DFT results

| compound | method | work of separation (WoS) [J m-2] | minimum interfacial distance [Å] | contact potential difference [eV] |
|---|---|---|---|---|
| P6̄2m Pd₂Si (101̄0) deposited on P6₃/mcm Y₅Ge₃ (101̄0) | r²SCAN+rVV10 | 3.10 | 2.46 | 1.68 |